Calculated properties

- single In atom on free-standing graphene with an O-doped divacancy (4 rim C atoms replaced by O), at the highest point of the minimum-energy path through the sheet: r2SCAN+rVV10 energy cost of deforming the sheet 3.87 eV
- individual Pd atom on a free-standing 1H-TaS2 membrane with a single-atom Ta vacancy, at the highest point of the minimum-energy path through the sheet: rev-vdW-DF2 energy cost of deforming the sheet 0.46 eV
- one Cs atom on a free-standing 1H-WSe2 monolayer with a top-bottom Se vacancy pair at the closest possible separation, at the highest point of the minimum-energy path through the sheet: r2SCAN+rVV10 energy cost of deforming the sheet 5.99 eV
- one W atom on free-standing monolayer 1H-MoSe2 with a vacancy of one Mo and all its six Se neighbours, at the transition state for passing through: r2SCAN+rVV10 energy cost of deforming the sheet 3.04 eV
- one Bi atom on free-standing monolayer h-BN with a four-atom hole (one N and its three neighbours) whose 6 rim atoms each carry one H, at the transition state for passing through: r2SCAN+rVV10 energy cost of deforming the sheet 1.45 eV
- one Ar atom on free-standing graphene with a divacancy whose 4 rim atoms are replaced by N, TS geometry for crossing the membrane: r2SCAN+rVV10 substrate deformation energy 2.94 eV, magnetic moment from the integrated net spin density 0.00 μ_B
- one In atom on free-standing pristine monolayer 1T-TiS2, at the transition state for passing through: r2SCAN+rVV10 energy cost of deforming the sheet 5.08 eV
- individual Ca atom on a free-standing 1H-WS2 membrane with a defect cut from its upper face by removing one W and three S atoms bonded to it, at the highest point of the minimum-energy path through the sheet: r2SCAN+rVV10 energy cost of deforming the sheet 1.96 eV